Simulation summary

When tin diffusion via vacancies in hexagonal MoC (space group P-6m2) (Mo-site substitutional–vacancy pair, vacancy also on the Mo site) is calculated with optB86b-vdW on r2SCAN geometries (remark: the same calculation in r2SCAN missed its lab check), the activation energy of diffusion at a fixed vacancy concentration is 2.69 eV.